Simulation summary

compound	symmetry	case	method	remark	result	experiment
SrAl$_2$Te$_4$ (strontium aluminum telluride)	P4/nbm, no. 125	biaxial ε$_∥$ = -2%, (110) plane	DFT (PBEsol)	-	average volume per atom 31.0 Å3/atom	-
CaCdSn$_2$O$_6$ (calcium cadmium tin oxide)	Imm2, no. 44	-	DFT-LDA	-	calculated bandgap 1.51 eV	-
TaRu$_2$ intermetallic	P$\bar{6}$m2, no. 187	-	vdW-DF3-opt2	-	calculated bandgap 0.00 eV	-
ordered Mg$_{0.75}$Zn$_{0.25}$O	Imm2, no. 44	at p = 4 GPa	DFT (PBEsol)	-	lowest q = 0 optical phonon frequency ν$_{opt}$ (minus sign if imaginary) 170.4 cm^-1; mean phonon thermal conductivity κ$_{ph}$ at a temperature of 300 K 27.57 W/(m·K); directionally averaged lattice thermal conductivity at room temperature without isotope scattering 28.64 W/(m·K)	-
Cd3Sn2SeTe4	I4mm	-	TASK	-	density of states N(E) averaged over approximately E$_F$ ± 0.2 eV 0.105 states/eV per atom	-
MgPb$_2$SnSe$_4$ (magnesium lead tin selenide)	C2/m, no. 12	-	r2SCAN meta-GGA	-	lowest q = 0 optical phonon frequency ν$_{opt}$ (minus sign if imaginary) 45.91 cm^-1	-
CdHfN$_2$ (cadmium hafnium nitride)	R$\bar{3}$m, no. 166	-	DFT (PBEsol)	without LO-TO splitting	top zone-centre optical mode 736 cm^-1	-
Hf$_2$Ta$_3$Pt intermetallic	R$\bar{3}$m, no. 166	-	r2SCAN+SOC	-	average volume per atom 19.1 Å3/atom	-
MnSnF6	P-1	-	HSE06 hybrid DFT	-	calculated bandgap 4.10 eV	-
BaSrGe (barium strontium germanide)	F$\bar{4}$3m, no. 216	keeping the BaSrSi lattice	DFT (PBEsol)	without LO-TO splitting	top zone-centre optical mode 117 cm^-1	-
cubic ZrN	-	+6.75% [001]/[110] shear strain	HISS	-	calculated bandgap 0.00 eV	unstrained ZrN (NaCl type, Fm-3m): band gap 0 eV (a metal, no gap)
MgZr$_2$N (magnesium zirconium nitride)	R3m, no. 160	-	PET-OMat-S (machine-learned potential)	-	average volume per atom 18.2 Å3/atom	-